Simulation summary

interstitial H near the interface of SiO2 on relaxed Si0.25Ge0.75(001) (5.7 Å into the amorphous SiO2 from interface 2, bonded to 1 O at charge +1, bonded to 1 Si at charge -1) was studied in HISS (remark: one site in one model; a metastable level in HSE06; the same calculation in HSE06 missed its lab check), where its thermodynamic charge transition level ε(+1/0) referenced to the Si$_{0.25}$Ge$_{0.75}$ valence band maximum equals 0.93 eV.